Simulation summary

DFT (r2SCAN) predicts that tetragonal AcNiSi3 (I4mm) has a R(450 nm) of 56 %, a R(550 nm) of 55 %, a R(633 nm) of 56 % and a R(650 nm) of 55 %.